Calculated properties

Task: estimate the r2SCAN result for tetragonal MgY2InO [P4/mmm].
Answer: density of states within about 0.4 eV of the Fermi level 0.481 states/eV per atom and highest zone-centre vibration of the computed cell 369.1 cm⁻¹

Task: estimate the r2SCAN result for trigonal SnGeSi4 [P3m1] (+1.6% strain along the [0001] axis, no transverse cell relaxation).
Answer: density of states within about 0.4 eV of the Fermi level 0.077 states/eV per atom, energy relative to the unstrained cell 3.119 meV/atom and uniaxial stress, positive in tension 2.689 GPa

Task: estimate the LDA (VWN) result for orthorhombic NbNi2 [Cmcm].
Answer: density of states within about 0.4 eV of the Fermi level 0.674 states/eV per atom

Q: What does PBEsol give for orthorhombic AgCu2AsTe4 [Pmn2_1]?
A: The density of states within about 0.4 eV of the Fermi level is 0.415 states/eV per atom.

Task: estimate the r2SCAN+SOC result for LuScIn4S8 [C2/m] (-3% biaxial strain in the (010) plane).
Answer: density of states within about 0.4 eV of the Fermi level 0.378 states/eV per atom, energy relative to the unstrained cell 9.058 meV/atom and mean in-plane stress, positive in tension -1.821 GPa

Task: estimate the PBEsol result for trigonal Hf2Ta3VC6 [P3m1].
Answer: density of states within about 0.4 eV of the Fermi level 0.309 states/eV per atom, shear modulus (Hill average) 216.9 GPa, Young's modulus (Hill average) 525.9 GPa, elastic constant C11 580.9 GPa, elastic constant C12 142.2 GPa and elastic constant C13 187.2 GPa

Q: What does r2SCAN+SOC give for ZrVW [Imma]?
A: The density of states within about 0.4 eV of the Fermi level is 1.149 states/eV per atom.

Q: What does LDA give for trigonal WTiC2 [P31m]?
A: The density of states within about 0.4 eV of the Fermi level is 0.471 states/eV per atom.

Q: What does PBEsol give for Zr3NbPd8 [C2/m]?
A: The density of states within about 0.4 eV of the Fermi level is 0.532 states/eV per atom.

Task: estimate the r2SCAN result for tetragonal Zr4Ti3NbGe4 [I-42m].
Answer: density of states within about 0.4 eV of the Fermi level 0.696 states/eV per atom, highest zone-centre vibration of the computed cell 327.7 cm⁻¹ and energy of mixing from ZrTiGe and ZrNbGe in the P4/nmm structure -5.059 meV/atom

Q: What does HSE06 give for monoclinic ordered Ba0.5Sr0.5ZnIn [Cm]?
A: The density of states within about 0.4 eV of the Fermi level is 0.483 states/eV per atom, the highest zone-centre vibration of the computed cell is 144.5 cm⁻¹ and the energy of mixing from BaZnIn and SrZnIn in the C2/m structure is 5.694 meV/atom.

Task: estimate the LDA result for W2Ru6Al3Ga [I4mm].
Answer: density of states within about 0.4 eV of the Fermi level 0.550 states/eV per atom

Task: estimate the TM result for orthorhombic TaAu2Ga [Cmmm].
Answer: density of states within about 0.4 eV of the Fermi level 0.480 states/eV per atom

Q: What does r2SCAN+rVV10 give for cubic BaTaO3 [Pm-3m]?
A: The density of states within about 0.4 eV of the Fermi level is 0.232 states/eV per atom.

Q: What does HSE06 give for La3Y3Zn3AlGa2 [Imm2]?
A: The density of states within about 0.4 eV of the Fermi level is 0.565 states/eV per atom.

Task: estimate the rSCAN result for cubic GeAs2 [Pa-3] (using the SiAs2 cell parameters).
Answer: density of states within about 0.4 eV of the Fermi level 0.246 states/eV per atom